DFT results

Calculations on the reaction OH* + BuNH2 → C4H10N* + H2O (BuNH2 = butylamine) on methyl-terminated amorphous SiO2 with residual OH (2.8 Si-CH3 and 1.4 OH per nm²), a model of SiOCH (1.45 nm² slab cell, gas phase at 10 Pa) with transition-state theory on HSE06-D3(BJ)//r2SCAN+rVV10 (remark: r2SCAN+rVV10 missed its lab check on sticking probabilities; one patch of a glass that a learned potential made; the slab may have a lower form) yield an Arrhenius activation energy at 250 °C, relative to the adsorbed state of 1.53 eV, a log10 of the forward rate constant from the adsorbed state (s⁻¹) at 250 °C of -2.3, a lg(k_rev/s⁻¹), T = 250 °C of 3.7 and a log10 of the fraction of impinging molecules that react at 250 °C of -10.4.